Calculated properties

Crystal & Space group & Theory & a-axis lattice constant [angstrom] & Cell parameter along the c axis [angstrom] & Density ρ [g/cm³] & Mean nearest-neighbour distance [angstrom] & Minimum interatomic distance [angstrom] \\
\hline
Mn3Sn & #194 & DFT (PBEsol) & 5.366 & 4.248 & 8.887 & 2.495 & 2.430 \\